Calculated properties

We ran r2SCAN on HSE06 geometries on a rhodium-for-zirconium substitution in monoclinic ZrO2 in P21/c (charge 0, spin 1/2, about C1 symmetry, nucleus: O with 1 Rh at 2.07 Å and 3 Zr at 2.17 to 2.29 Å, 2.07 Å from the atom with the most spin) and found that its quadrupole coupling eQVzz/h of ¹⁷O is -4.27 MHz and its net spin on the atom (in its Voronoi cell) is 0.016 electrons.
When Y on Ti's site next to interstitial H in anatase TiO2 in I41/amd (charge +1, spin 1/2, about Cs symmetry, nucleus: O with 2 Ti at 2.13 Å and 1 Y at 2.34 Å, with the most spin) is calculated with r2SCAN on HSE06 geometries (remark: a lower, rearranged state exists), the quadrupole coupling eQVzz/h of ¹⁷O is -13.7 MHz and the net spin on the atom (in its Voronoi cell) is 0.843 electrons.